Simulation summary

HSE06 hybrid DFT predicts that an Al atom occupying a Hg lattice site (Al_Hg) in orthorhombic HgKC2N2I (Cmcm) (1 in 6) (remark: doubtful: it includes the strain energy of another functional's geometry) has a substitution energy of 0.37 eV.

HSE06 hybrid DFT predicts that a Ti atom occupying an Y lattice site (Ti_Y) in monoclinic CuRuY (C2/m) (1 in 12) has a substitution energy of 0.92 eV.

TM gives Cd substituting for Sn in Cu2ZnSnS4 (I-4) (1 in 4) (remark: doubtful: it includes the strain energy of another functional's geometry) a substitution energy of 0.68 eV.

AM05 gives a Zn atom occupying a Fe lattice site (Zn_Fe) in tetragonal PdPtFe2Si2 (P4mm) (1 in 8) (remark: doubtful: it includes the strain energy of another functional's geometry) a substitution energy of 0.86 eV.

PET-OMat-S (machine-learned potential) predicts that a Bi atom occupying a Sn lattice site (Bi_Sn) (site 2 of 2) in monoclinic Sn4MgTe5 (C2/m) (1 in 12) has a substitution energy of 0.51 eV.

rVV10 gives a Cr atom occupying an Ag lattice site (Cr_Ag) in monoclinic AgNCO (P2_1/m) (1 in 8) a substitution energy of 0.50 eV.

DFT (PBEsol) gives Al substituting for Fe in Fe2NiB2 (P4/mbm) (1 in 16) a substitution energy of 0.26 eV.

HSE06+D3(BJ) gives a Bi atom occupying a Te lattice site (Bi_Te) (site 2 of 3) in triclinic Mo4S2Se3Te3 (P1) (1 in 6) (remark: doubtful: it includes the strain energy of another functional's geometry) a substitution energy of 1.42 eV.

DFT (PBEsol) gives a Br atom occupying a Ru lattice site (Br_Ru) in FeSi-type RuSi (P2_13) (1 in 16) a substitution energy of 5.24 eV.

rev-vdW-DF2 predicts that an In atom occupying a Pt lattice site (In_Pt) in sudovikovite (PtSe2) (1 in 9) has a substitution energy of 0.40 eV.

DFT (PBEsol) predicts that a Na atom occupying a Sr lattice site (Na_Sr) in orthorhombic CuSrO2 (Cmcm) (1 in 8) has a substitution energy of 2.96 eV.

DFT (PBEsol) predicts that C substituting for N (next to 4 Sc and 2 Zr) in Sc3ZrN4 (Cmmm) (1 in 16) has a substitution energy of 2.69 eV.